a proton attached to N at the 180° (21$\bar{3}$0) domain boundary in wurtzite-type GaN (IDB* inversion domain boundary, kinks every 2½ unit cells, wall step by motion of these kinks, defect charge +1, 1 defect per 87 Å² of wall) was studied in LDA on r2SCAN+rVV10 geometries (remark: not checked against measurements; uncorrected for its images' field, which can attract the wall), where its barrier for the wall to step through the defect (easier direction) equals 0.755 eV, its barrier for the wall to step through the defect (harder direction) equals 0.759 eV, its highest overall climb for the wall to pass the defect (easier direction) equals 1.764 eV and its highest overall climb for the wall to pass the defect (harder direction) equals 1.819 eV.

Within r2SCAN+rVV10, Pca2₁ Hf$_{0.5}$Zr$_{0.5}$O$_2$ with 6.25% Sc on cation sites, compensated by vacancies on 1.56% of O sites (uniform switching through the tetragonal structure, (111) film, ε$_{biax}$ = -2%, one quasirandom Hf$_{15}$Zr$_{15}$Sc$_2$O$_{63}$ cell) is found to have a mean travel of the anions relative to the cations of 0.564 Å and an effective charge of an anion over its travel of -1.97 e.